Computed values

* In6P5Sb [P1], neutral In vacancy (site 6 of 6), 36-atom cell, from the pure elements: r2SCAN (remark: doubtful: it includes the strain energy of another functional's geometry) E_f 4.21 eV
* (010)-oriented TiSiO4 surface [Cmmm], 12.7 Å slab: LDA (remark: doubtful: it includes the strain energy of another functional's geometry) surface formation energy 1.37 J/m^2
* Ge2Si3 [P-1], point defect Sb_Ge (next to 2 Ge and 2 Si), sublattice concentration 1/16: PBE substitutional energy 0.91 eV
* Ru5Ir [R32]: r2SCAN unit-cell parameter a 4.701 angstrom, cell parameter along the c axis 12.85 angstrom
* Cu5Ni2 [C2/m]: PBE (remark: doubtful: it includes the strain energy of another functional's geometry) ΔHf 0.04 eV/atom
* (001)-oriented Au2Pd surface [Cmcm], 10.3 Å slab: PET-OMat-S (machine-learned potential) surface formation energy 1.12 J/m^2
* bulk Janus 3R-MoSSe, 2D sheet, 1 monolayer: PBE+D3(BJ) cleavage energy Ecl 0.57 J/m^2
* rock-salt AgBr [Fm-3m]: PBE B0 39 GPa; vs experiment: bulk modulus = 40.6 GPa (rock salt, single crystal, from stiffness constants)
* (001)-oriented rock-salt TiN surface, 18.9 Å slab: PBEsol WF 2.97 eV; vs experiment: TiN (Fm-3m): work function = 3.75 eV
* (010)-oriented Al5Cu2 surface [P-1], 17.0 Å slab: PBE+D3(BJ) (remark: doubtful: it includes the strain energy of another functional's geometry) surface formation energy 1.49 J/m^2
* hexagonal Na3P [P63/mmc], (0001) surface, 17.5 Å film: LDA conduction band minimum below the vacuum level 1.83 eV
* (10-11)-oriented Pb2Al2La surface [P-3m1], 7.3 Å slab: PBE average distance from each atom to its closest neighbor 2.929 angstrom, slab thickness between the outermost nuclei 5.445 angstrom, minimum atomic pair distance r_min 2.676 angstrom
* CsGeBr2Cl [Cm]: LDA (remark: doubtful) ΔHf -1.56 eV/atom
* (100)-oriented T′-phase CuLa2O4 surface, 4.0 Å slab: PBEsol surface formation energy 1.04 J/m^2
* ZnCd3Te4 [P-43m], neutral H interstitial, 32-atom cell, from the pure elements: PBE+D3 (remark: doubtful: it includes the strain energy of another functional's geometry) E_f 2.18 eV
* MoW3SeS5Te2 [Pm]: PBE+D3(BJ) directional harmonic mean hole mass ⟨1/mh*⟩⁻¹ 0.898 m_0, excess enthalpy over a mechanical mixture of Pm W3MoS6Te2 and Pm W3MoSe6Te2 0.420 meV per atom